Computed values

DFT-PBEsol run on BeCd₂Zn₅S₈ (R3m) finished: volume = 19.9 Å³/atom
AM05 run on MgAl2Se4 (Fd-3m) finished: volume = 22.2 Å³/atom
PET-OMAD-S (machine-learned potential) run on Pt2Mo-type MoNi₂ (Immm) finished: volume = 11.9 Å³/atom
DFT-PBEsol run on LaNiSn (P4/nmm) finished: volume = 22.1 Å³/atom
BLYP run on Ti₄Co₂Al₃Ga₃ (I4/mmm) finished: volume = 15.1 Å³/atom
N12 run on Fe₅Si (C2/m) finished: volume = 10.8 Å³/atom
HSE06+D3 run on BeZn₃At₈ (C2) finished: volume = 42.3 Å³/atom
DFT-PBEsol run on ZrAl₂Si (Cmcm) finished: volume = 16.5 Å³/atom
SevenNet-0 (machine-learned potential) run on Ba2BO3Br (P321) finished: volume = 25.4 Å³/atom
DFT-PBEsol run on cobalt digermanide (Pnnm) finished: volume = 14.7 Å³/atom
DFT-PBEsol run on InGa₄AlSb₆ (P3m1), -1.5% [112̄0] uniaxial strain finished: volume = 29.5 Å³/atom
PET-OMat-S (machine-learned potential) run on MgCd₂HgTe₄ (Pm), P = 4 GPa finished: volume = 32.8 Å³/atom
r²SCAN+D4 run on CuBC4N4 (P-43m), -2.4% biaxial strain in the (001) plane finished: volume = 15.4 Å³/atom
vdW-DF-cx run on WSeTe (C2/m) finished: volume = 23.5 Å³/atom
mBEEF run on Ga₂Al₃As₅ (Cm), P = 2 GPa finished: volume = 22.3 Å³/atom
DFT (LDA) run on Cs₂Na₂HgAs₂ (R3̄m) finished: volume = 34.6 Å³/atom